DFT results

Formula  System  Theory  Remark  Equilibrium defect charge at E_F − E_V = 0, referenced to the 4H-SiC valence band [e]  Defect charge state with the Fermi level at the conduction band edge of 4H-SiC [e]
As replacing Si at a Si dangling bond with two C and one N back bonds near the 4H-SiC(11-20)/nitrided SiO2 interface  interface 2, depth 0.7 Å on the 4H-SiC side  HISS  one site in one model; shallow levels aren't counted  1  0.00